{"formula": "NaAsS2", "sg": "Cc", "case": "chlorine-on-sulfur substitution (4-fold site), substituted fraction x = 1/16", "xc": "PBEsol+SOC", "net μ_spin per cell [Bohr magnetons]": 0.996, "largest on-site spin moment [Bohr magnetons]": 0.260, "magnitude of the largest atomic orbital magnetic moment [Bohr magnetons]": 0.005}
{"formula": "Ca6SnO8", "sg": "Fm-3m", "case": "P substituting for O (6-fold site), 1 in 16", "xc": "PBEsol+SOC", "net μ_spin per cell [Bohr magnetons]": 0.998, "largest on-site spin moment [Bohr magnetons]": 0.307, "magnitude of the largest atomic orbital magnetic moment [Bohr magnetons]": 0.009}
{"formula": "CaRuO4", "sg": "I4_1/amd", "case": "lanthanum-on-calcium substitution, substituted fraction x = 1/6", "xc": "r²SCAN+rVV10", "remark": "doubtful", "net μ_spin per cell [Bohr magnetons]": 0.022, "largest on-site spin moment [Bohr magnetons]": 0.885}
{"formula": "Mn3Al10", "sg": "P63/mmc", "case": "Zn substituting for Mn, 1 in 6", "xc": "HSE03", "remark": "doubtful", "net μ_spin per cell [Bohr magnetons]": 15.65}
{"formula": "CsCd4P3", "sg": "P4/mmm", "case": "germanium-on-phosphorus substitution (4-fold site), substituted fraction x = 1/12", "xc": "PBEsol", "remark": "doubtful", "net μ_spin per cell [Bohr magnetons]": 0.407, "largest on-site spin moment [Bohr magnetons]": 0.078}
{"formula": "HfSnS2Se2", "sg": "P-3m1", "case": "bismuth-on-tin substitution, substituted fraction x = 1/4", "xc": "BEEF-vdW", "remark": "doubtful", "net μ_spin per cell [Bohr magnetons]": 0.313, "largest on-site spin moment [Bohr magnetons]": 0.031}
{"formula": "K2Mn3S4", "sg": "P2/c", "case": "neutral H interstitial, 36-atom cell", "xc": "PBEsol", "remark": "not the ground state; doubtful: the moment doesn't fit the electron count, so bands are partly filled on this k-mesh", "net μ_spin per cell [Bohr magnetons]": 58.51, "largest on-site spin moment [Bohr magnetons]": 4.201}
{"formula": "PbGe2F6", "sg": "C2/m", "case": "neutral fluorine vacancy (site 1 of 2), supercell size: 36 atoms", "xc": "HLE17", "net μ_spin per cell [Bohr magnetons]": 0.994, "largest on-site spin moment [Bohr magnetons]": 0.230}
{"formula": "spinel nickel germanate", "case": "indium-on-nickel substitution, substituted fraction x = 1/8", "xc": "r²SCAN", "remark": "doubtful: the moment doesn't fit the electron count, so bands are partly filled on this k-mesh", "net μ_spin per cell [Bohr magnetons]": 13.29, "largest on-site spin moment [Bohr magnetons]": 1.663}
{"formula": "CrGaF4", "sg": "C2/c", "case": "lead-on-gallium substitution, substituted fraction x = 1/6", "xc": "r²SCAN+rVV10", "net μ_spin per cell [Bohr magnetons]": 19, "largest on-site spin moment [Bohr magnetons]": 2.717}
{"formula": "FeIrO4", "sg": "I4_1md", "case": "cobalt-on-iron substitution, substituted fraction x = 1/4", "xc": "r²SCAN+rVV10", "remark": "doubtful: the cells may be in different spin or electronic states, so their differences needn't come from the stated change", "net μ_spin per cell [Bohr magnetons]": 1.604}
{"formula": "Sc5GaN6", "sg": "Pmmm", "case": "neutral scandium vacancy (site 2 of 3), supercell size: 48 atoms", "xc": "PBEsol", "remark": "doubtful: the moment doesn't fit the electron count, so bands are partly filled on this k-mesh", "net μ_spin per cell [Bohr magnetons]": 0.733, "largest on-site spin moment [Bohr magnetons]": 0.100}
{"formula": "LiNi2IO6", "sg": "R3", "case": "neutral Ni-on-I antisite, 40-atom cell", "xc": "SCAN+rVV10", "net μ_spin per cell [Bohr magnetons]": 3.001, "largest on-site spin moment [Bohr magnetons]": 1.669}
{"formula": "SiC2N4", "sg": "Pn-3m", "case": "Au substituting for Si, 1 in 8", "xc": "rev-vdW-DF2", "net μ_spin per cell [Bohr magnetons]": 3, "largest on-site spin moment [Bohr magnetons]": 0.747}
{"formula": "BaZnP2O7 (barium zinc pyrophosphate)", "sg": "P-1", "case": "lutetium-on-barium substitution, substituted fraction x = 1/4", "xc": "PBEsol", "remark": "doubtful: the cell isn't fully relaxed", "net μ_spin per cell [Bohr magnetons]": 1, "largest on-site spin moment [Bohr magnetons]": 0.103}
{"formula": "B-Nb2O5", "sg": "C2/c", "case": "Pt substituting for Nb, 1 in 8", "xc": "PBEsol", "net μ_spin per cell [Bohr magnetons]": 1, "largest on-site spin moment [Bohr magnetons]": 0.276}
{"formula": "Magnéli phase Ti6O11", "sg": "P-1", "case": "P substituting for O (site 1 of 11), 1 in 22", "xc": "HISS", "net μ_spin per cell [Bohr magnetons]": 3, "largest on-site spin moment [Bohr magnetons]": 0.696}
{"formula": "B20 RuGe", "sg": "P2_13", "case": "chlorine-on-germanium substitution, 25% Cl-doped", "xc": "HLE17", "remark": "doubtful: a missing or small moment may come from starting with too little spin, or none", "net μ_spin per cell [Bohr magnetons]": 0.016, "largest on-site spin moment [Bohr magnetons]": 0.017}
{"formula": "rhombohedral yttrium oxychloride", "case": "fluorine-on-oxygen substitution, substituted fraction x = 1/8", "xc": "r²SCAN+D3(BJ)-ATM", "net μ_spin per cell [Bohr magnetons]": 1, "largest on-site spin moment [Bohr magnetons]": 0.040}
{"formula": "NaCa2TlI6", "sg": "Amm2", "case": "tellurium-on-iodine substitution (site 1 of 4), substituted fraction x = 1/18", "xc": "PBEsol", "net μ_spin per cell [Bohr magnetons]": 1.001, "largest on-site spin moment [Bohr magnetons]": 0.365}
{"formula": "perovskite potassium nickel trifluoride", "sg": "Pm-3m", "case": "neutral potassium vacancy, supercell size: 40 atoms", "xc": "r²SCAN", "remark": "doubtful", "net μ_spin per cell [Bohr magnetons]": 0.003, "largest on-site spin moment [Bohr magnetons]": 1.772}
{"formula": "YAsS", "sg": "Pnma", "case": "phosphorus-on-sulfur substitution, substituted fraction x = 1/16", "xc": "r²SCAN", "remark": "doubtful", "net μ_spin per cell [Bohr magnetons]": 1}
{"formula": "In2Ge2O7 (indium germanate)", "sg": "Fd-3m", "case": "cobalt-on-indium substitution, substituted fraction x = 1/8", "xc": "r²SCAN", "net μ_spin per cell [Bohr magnetons]": 4, "largest on-site spin moment [Bohr magnetons]": 2.978}
{"formula": "SrY2O4", "sg": "Fd-3m", "case": "Ca substituting for Y, 1 in 8", "xc": "LDA", "remark": "doubtful: the moment doesn't fit the electron count, so bands are partly filled on this k-mesh", "net μ_spin per cell [Bohr magnetons]": 0.707, "largest on-site spin moment [Bohr magnetons]": 0.071}
{"formula": "LiCrBr4", "case": "neutral chromium vacancy in a sheet, supercell size: 36 atoms", "xc": "optPBE-vdW", "net μ_spin per cell [Bohr magnetons]": 12, "largest on-site spin moment [Bohr magnetons]": 2.900}
{"formula": "β-magnesium molybdate", "case": "silver-on-magnesium substitution (site 1 of 2), substituted fraction x = 1/4", "xc": "PBEsol", "net μ_spin per cell [Bohr magnetons]": 1, "largest on-site spin moment [Bohr magnetons]": 0.443}
{"formula": "Na2CoSnO4", "sg": "P2/m", "case": "bismuth-on-tin substitution, substituted fraction x = 1/4", "xc": "PBEsol", "net μ_spin per cell [Bohr magnetons]": 13, "largest on-site spin moment [Bohr magnetons]": 2.616}
{"formula": "cubic strontium titanate", "case": "zinc-on-titanium substitution, substituted fraction x = 1/8", "xc": "r²SCAN+rVV10", "remark": "doubtful: the moment doesn't fit the electron count, so bands are partly filled on this k-mesh", "net μ_spin per cell [Bohr magnetons]": 1.407, "largest on-site spin moment [Bohr magnetons]": 0.165}
{"formula": "Ba3Cr2O8 (barium chromate(V))", "sg": "R-3m", "case": "lanthanum-on-barium substitution (6-fold site), substituted fraction x = 1/6", "xc": "HSE12s", "net μ_spin per cell [Bohr magnetons]": 5, "largest on-site spin moment [Bohr magnetons]": 1.637}
{"formula": "MnGa5", "sg": "Cm", "xc": "r²SCAN", "net μ_spin per cell [Bohr magnetons]": 10.76, "largest on-site spin moment [Bohr magnetons]": 2.856}
{"formula": "4M-yttrium fluoroselenide", "case": "phosphorus-on-selenium substitution (site 1 of 4), 12.5% P-doped", "xc": "RS-DDH", "remark": "doubtful", "net μ_spin per cell [Bohr magnetons]": 0.333, "largest on-site spin moment [Bohr magnetons]": 0.093}
{"formula": "InAsO4", "sg": "Cmcm", "case": "neutral In vacancy, 36-atom cell", "xc": "rMS-RPBEl", "net μ_spin per cell [Bohr magnetons]": 3, "largest on-site spin moment [Bohr magnetons]": 0.643}